Crystal, Space group, Case, Theory, Remark, Result
In4PAsSb2, Aem2, at 2 GPa, HSE06, -, calculated band gap Eg 0.53 eV
Nb₁₀Pb₇, "P3̄1m, no. 162", -, LDA, -, average DOS within approximately ±0.4 eV of the Fermi level 0.670 states/eV per atom
Al₂B₂Cr₃, "Cmmm, no. 65", -1% biaxial strain in the (001) plane, PBEsol, not the ground state, "average DOS within approximately ±0.2 eV of the Fermi level 0.670 states/eV per atom; electron spin polarization in an energy window around EF -12.37 %; maximum atom-resolved spin moment 2.049 μ_B; strain energy Es 2.646 meV/atom; average in-plane normal stress (+ tensile, − compressive) -4.145 GPa"
GaSiZr₄, "I422, no. 97", -, PET-OMAD-S (machine-learned potential), -, formation enthalpy -0.68 eV/atom
ordered Hg₀.₂₅Zn₀.₇₅S₀.₂₅Se₀.₇₅, "Cm, no. 8", -, r2SCAN, -, atomic volume 23.4 Å3/atom
AuCuI₆K₂, "I4/mmm, no. 139", -, PBEsol, doubtful: two programs disagree under PBEsol, R(589 nm) 15.81 %; refractive index at a wavelength of 589 nm 1.800; Im(ñ) at 589 nm 0.844
tetragonal manganese mononitride, -, -, rMS-RPBEl, -, net magnetization 0.00 μ_B/atom
niobium disulfide, "P4₂/mnm, no. 136", -, HISS, -, average DOS within approximately ±0.2 eV of the Fermi level 0.411 states/eV per atom